Computed values

According to VASP (PBE) and PyCCE, NV⁻ in 3C-SiC with side Ge at (−2, −2, 0)% strain, 2.4% ¹³C and 4.7% ²⁹Si has an A_iso(¹³C, C1) of 66.1 MHz, a nuclear spin memories per defect of 0.607, a Ramsey decay time of 1.66 µs and a Hahn-echo coherence time T_2 of 1.12 ms.
At the DFT code (PBE, 216 sites) and PyCCE level, the NV⁻ center in diamond with 3.55% ¹³C under (+2, +2, +2)% strain shows an A_iso(¹³C, C1) of 109 MHz, a nuclear spin memories per defect of 1.28 and a Ramsey decay time of 0.441 µs.